DFT results

According to RPBE//rev-vdW-DF2, Ti(CH3)Cl3(ads) → TiCl3(ads) + CH3(ads) on Si-terminated TiSi2(111) (C54 phase) precovered with 17.6×10¹⁴ Ti atoms/cm² (lateral cell area: 1.36 nm²) (remark: the clean surface's value is doubtful) has an energy of the transition state less that on the clean surface, both relative to the gas of -3.46 eV.

According to r2SCAN on HSE06 geometries, Cd on Ga's site next to a vacancy of N in wurtzite GaN in P63mc (charge +1, spin 1/2, about Cs symmetry, nucleus: Ga with 4 N at 1.93 to 1.98 Å, 5.45 Å from the atom with the most spin, mean of 2 alike) (remark: this charge is never the stable one) has a quadrupole coupling eQVzz/h of ⁶⁹Ga of 10.4 MHz and a net spin on the atom (in its Voronoi cell) of 0.004 electrons.

At the HSE06 on r2SCAN geometries level, MgZnO2:Sn (space group Pmc2₁) with Sn substituting 12.5% of Zn, [Sn_Zn] = 2.6×10²¹ cm⁻³ (ordered-alloy model without spin-orbit coupling, periodic arrangement of neutral dopant atoms, undoped bulk r2SCAN cell dimensions) (remark: not checked against measurements; the host is distorted throughout the cell; one dopant per cell can't show mixed charge states) shows a number of free carriers per dopant in the host's bands of 0.00.

At the r²SCAN level, an Bi atom dissolved interstitially in amorphous MoN (starting positions at the largest voids, after relaxation, mean over sites) (remark: this method missed its lab check; a learned potential made the glass; the glass settled further at some sites; single hops understate the barrier to diffusion) shows a barrier of the easiest single hop of 2.18 eV and a solution energy at the easiest hop's saddle (against bulk Bi) of 4.37 eV.

At the HSE06 on r2SCAN geometries level, a Ga atom (bonded to 4 O; 2.58 Å from the defect) at an O vacancy holding two H (charge 0; as two H on metals; the missing O was bonded to 2 Ga and 1 Zn; nearest metals Ga at 1.8 Å, Ga at 2.4 Å, Zn at 2.6 Å, Ga at 3.0 Å and Ga at 3.6 Å) in amorphous In-Ga-Zn oxide (In:Ga:Zn = 1:4:1) (remark: such values missed their lab check; a learned potential made the glass; includes a lasting rearrangement of the glass) shows a quadrupole coupling C_Q of ⁷¹Ga of 18.9 MHz.

At the r²SCAN level, vacancy-assisted Ru migration in HfC in Fm-3m (Hf-substitutional, in a pair with V_Hf, rich limits at Δμ_i = 0 or zero vacancy formation energy, whichever is reached first, without other compounds) (remark: this method missed its lab check; a lower path may be missing; diffusion in real samples may be far faster) shows an activation energy of diffusion with equilibrium vacancies (Hf-rich) of 11.73 eV and an activation energy of diffusion with equilibrium vacancies (C-rich) of 10.29 eV.

According to r²SCAN, a Ni_Zn center in ZnTe (N↑ − N↓ equivalent to 2 μB at q = 0 and 1 μB at q = -1) (remark: such values missed their lab check) has an emission width at 0 K (electron capture at charge 0) of 0.11 eV and an emission width at 0 K (hole capture at charge -1) of 0.11 eV.

At the r²SCAN level, S substituting for Cu at the coincidence interface of Al-terminated θ-CuAl2(001) with O-terminated α-quartz SiO2(0001) (on the highest-compression Cu site, 1 solute per 1.08 nm², 3:5 surface-cell ratio, 15° in-plane rotation, SiO2 under 3.5% and -0.4% strain) (remark: not checked against measurements; an idealized interface, with no sites tried inside the SiO2; the partner has distorted) shows a segregation energy from its most stable form, off the lattice sites beside an empty Cu site, in bulk CuAl2 (negative if bound) of -0.37 eV.

According to DD-r2SCAN, a Si_Hf-Ta_Hf pair in baddeleyite-type HfO2 (most favourable atomic arrangement for each defect charge) (remark: not checked against measurements) has a relaxation volume (charge 0) of 0.2 Å³.

According to PW6B95-D3(BJ)//ωB97X-D3(BJ), the addition reaction WO2Cl2 + H2S → WO(OH)(SH)Cl2 in the gas phase (remark: not checked against measurements) has a reaction enthalpy at 298 K of -16.2 kJ/mol.

At the RPBE//rev-vdW-DF2 level, the reaction RhCl(CO)2* → RhCl(CO)* + CO* on Al/Rh-terminated RhAl(110) precovered with 5.9 CH3 per nm² (lateral cell area: 1.01 nm²) (remark: it may split as it lands) shows an activation barrier from the adsorbed reactant of 0.37 eV.

According to GGA-PBEsol, Co randomly substituted for Ru in Ru in P63/mmc (concentration of 3.1 per 100 lattice sites, magnetic moments initialized parallel) has a rough share of the projected density of states at the Fermi level (on Ru) of 94 % and a rough share of the projected density of states at the Fermi level (on Co) of 6 %.

According to HSE06 on r2SCAN geometries, an In atom (bonded to 6 O; 3.60 Å from the defect) at interstitial H (charge +1; as a hydroxyl; nearest metals In at 2.6 Å, In at 2.6 Å, In at 2.6 Å, In at 2.8 Å and In at 3.2 Å) in a-InGaO (In:Ga = 3:1) (remark: such values missed their lab check, which had only other elements; a learned potential made the glass; includes a lasting rearrangement of the glass) has a quadrupole coupling C_Q of ¹¹⁵In of 251 MHz.

According to r2SCAN+rVV10, an isolated Os adatom on Cu(100) has an energy change on exchange with a surface atom of -1.152 eV.

According to rev-vdW-DF2, HCHO(ads) → CH2(ads) + O(ads) on Mo(110) at a CO precoverage of 12.5 nm⁻² (lateral cell area: 1.12 nm²) (remark: not checked against measurements) has a reaction energy (each species adsorbed separately) of -1.30 eV.

At the r2SCAN ΔSCF on r2SCAN+rVV10 geometries level, a C atom (in a molecule with no bond to the surface; bonded to 4 C) of intact adsorbed tBuCOOH on hydroxylated α-Al2O3(0001) slab carrying 15.3 bridging OH groups per square nanometer of surface (adsorbed at an areal density of 0.73/nm²) shows a core-level C 1s binding energy (from the vacuum level of the adsorbate-free surface, calibrated to one measured line) of 290.17 eV.